DFT results

Within r²SCAN+rVV10, triclinic Br6 Pt1 Se2 (P-1, triclinic) is found to have a formation energy per atom of -0.22 eV per atom.
orthorhombic Cr3 Cs4 Ni3 S8 (Cmm2, orthorhombic) was studied in DFT (PBE), where its formation energy per atom equals -0.78 eV per atom.
monoclinic Cl6 Cu2 Li1 Rh1 (C2, monoclinic) was studied in r²SCAN+rVV10, where its formation energy per atom equals -1.06 eV per atom.
orthorhombic Ir4 Mn3 Rh1 (Cmmm, orthorhombic) was studied in DFT (r2SCAN), where its formation energy per atom equals -0.33 eV per atom.
orthorhombic Li1 Os1 Si1 (Pnma, orthorhombic) was studied in DFT (r2SCAN), where its formation energy per atom equals -0.34 eV per atom.
Within DFT (r2SCAN), K2Si4S9 (P1) is found to have a formation energy per atom of -0.93 eV per atom.
trigonal Ag1 S6 V3 (P31m, trigonal) was studied in DFT (r2SCAN), where its formation energy per atom equals -0.93 eV per atom.
BiSb (Pnma) (no spin) was studied in r²SCAN+D4, where its formation energy per atom equals 0.02 eV per atom.
Within DFT (r2SCAN), WFe2 Laves phase (non-spin-polarized) is found to have a formation energy per atom of 0.38 eV per atom.
trigonal Eu1 Mg2 Sb2 (P-3m1, trigonal) was studied in r²SCAN+rVV10, where its formation energy per atom equals -0.91 eV per atom.
monoclinic I3 Ru1 Y3 (P21/m, monoclinic) was studied in DFT (r2SCAN), where its formation energy per atom equals -1.15 eV per atom.
perovskite RbMnF3 (Pm-3m, cubic) was studied in r²SCANh, where its formation energy per atom equals -3.09 eV per atom.
AgAuS (C2/c) was studied in r²SCAN+rVV10, where its formation energy per atom equals -0.08 eV per atom.
Al2HfS4 (P3m1) was studied in r²SCAN+rVV10, where its formation energy per atom equals -1.35 eV per atom.
Ni5ZnGaGe (Pmm2) was studied in DFT (r2SCAN), where its formation energy per atom equals -0.24 eV per atom.
rhombohedral Be3 Ir1 Ru3 V1 (R-3m, rhombohedral) was studied in DFT (r2SCAN), where its formation energy per atom equals -0.35 eV per atom.
Within r²SCAN+rVV10, LiTlS2 (I-42d) is found to have a formation energy per atom of -0.75 eV per atom.
hexagonal O2 Rb2 (P-62m, hexagonal) was studied in DFT (r2SCAN), where its formation energy per atom equals -1.09 eV per atom. Experimentally, O2 Rb2 (Immm) has a formation enthalpy of -472 kJ/mol (298 K).
trigonal C3 Nb4 Tl2 (P-3m1, trigonal) was studied in DFT (r2SCAN), where its formation energy per atom equals -0.42 eV per atom.
Within DFT (r2SCAN), tetragonal Ag1 F1 Se1 Sr1 (P4/nmm, tetragonal) is found to have a formation energy per atom of -2.26 eV per atom.
Within DFT (r2SCAN), monoclinic Rh1 Si3 Y4 (C2/m, monoclinic) is found to have a formation energy per atom of -0.83 eV per atom.
Cs4TlSbCl12 (P4/mmm) was studied in r²SCAN+rVV10, where its formation energy per atom equals -1.68 eV per atom.
Within r²SCAN+U, orthorhombic Ca1 Ni2 O4 (Imma, orthorhombic) is found to have a formation energy per atom of -1.56 eV per atom.
Within r²SCAN+rVV10, monoclinic As1 Au3 Cs3 Sb1 (P21/m, monoclinic) is found to have a formation energy per atom of -0.57 eV per atom.